First-principles data

Q: What does r²SCAN give for Ba2SrSi6O12N2 (P-3)?
A: The heat of formation is -2.93 eV atom⁻¹.

Experimentally, PoO2 (Fm-3m) has a formation enthalpy of -252 kJ/mol (cubic, 298.15 K).
Task: estimate the r²SCAN result for polonium dioxide (Fm-3m).
Answer: heat of formation -1.02 eV atom⁻¹